{"compound": "zinc-blende AlP", "space_group": "F-43m", "system": "B on P's site, charge -2", "method": "DFT (PBEsol)", "distance from B to Al (the 4 nearest Al) [Å]": 2.06, "stretching force constant between B and Al (the 4 nearest Al) [eV/Å²]": 8.6}